La2Ba2Sb3 (I-4) / r²SCAN / shear modulus: 21 GPa / Young's modulus: 53 GPa
ZnBeSe2 (Pmn21) / HSEsol / volume: 19 Å³/atom
Zr3Te4 (P63/m) / r²SCAN / bulk modulus: 48 GPa
Ag (P-3m1) / DFT-LDA / mean surface energy of the equilibrium shape: 0.90 J/m² / share of the equilibrium shape on its main form of face: 40 % / flatness of the equilibrium shape: 1.7 / elongation of the equilibrium shape: 1 / sphericity of the equilibrium shape: 0.87 / formation energy of a 5 nm particle: 0.230 eV per atom; vs expt.: Ag (phase not stated): mean surface energy = 1.12 J/m² (at melting point)
ordered NiGe0.5Si0.5 (Pmn21) / a learned potential, at 300 K with vibrations, on a structure that the potential relaxed and DFT didn't / volume at 300 K with vibrations by a learned potential: 12.67 Å³ per atom
Ga2BaSe3S (Ama2) / HSE / computed band gap: 3.0 eV
RbCa2Mo2O8(OH)·H2O (Cc) / HSE / volume: 15 Å³/atom
KNi2TiO3(AsO4) (R-3) / r²SCAN+U+rVV10 / volume: 13 Å³/atom
Bi6Ca4O13 (Amm2) / HSE / volume: 16 Å³/atom
Ni13Ir8Al2B6 (Fm-3m) / r²SCAN / bulk modulus: 241 GPa
LiFeO2 (Pna21) / HSE / largest atomic moment: 3.75 μB / magnetisation: 0.00 T / lead of parallel spins over the best other order: -252.8 meV per magnetic atom; vs expt.: LiFeO2 (tetragonal, I41/amd): ordered moment = 4.5 μB (for Fe, 77 K)
YPtIn2 (Cmcm) / r²SCAN / bulk modulus: 101 GPa
Sn (Ia-3) / GGA-PBEsol / density: 6.27 g/cm³ / energy above competing phases: 87 meV/atom / states at Fermi level: 0.29 per eV per atom; vs expt.: Sn (white tin, I41/amd): density = 7.28 g/cm³ (293 K)
NiZnLa2O6 (P21/c) / r²SCAN+U / net magnetic moment: 0.0 μB/atom
Ir2NiCoMg2 (Ama2) / r²SCAN / bulk modulus: 163 GPa
NiCo2Fe (P4/mmm) / r²SCAN / volume: 11 Å³/atom